Computed values

crystal	system	functional	remark	quadrupole coupling C_Q of ¹⁷O [MHz]	field-gradient asymmetry η
amorphous gallium zinc oxide with an atomic Ga:Zn ratio of 2:1	O atom (bonded to 2 Ga and 1 Zn; 3.13 Å from the defect) (the higher in coupling of 2 such) at an O vacancy holding two H (charge +2; as one H on metal and a hydroxyl; the missing O was bonded to 2 Ga and 2 Zn; nearest metals Ga at 1.9 Å, Zn at 1.9 Å, Ga at 2.4 Å, Zn at 2.5 Å and Zn at 3.3 Å)	r²SCAN	such values missed their lab check; a learned potential made the glass	5.00	0.49
amorphous Ga-Zn oxide (Ga:Zn = 1:1)	O atom (bonded to 1 Ga and 3 Zn; 2.57 Å from the defect) at an O vacancy (charge 0; the missing O was bonded to 2 Ga and 2 Zn; nearest metals Ga at 1.2 Å, Ga at 1.6 Å, Zn at 2.4 Å, Zn at 2.4 Å and Zn at 3.4 Å)	r²SCAN	such values missed their lab check; a learned potential made the glass	-3.07	0.60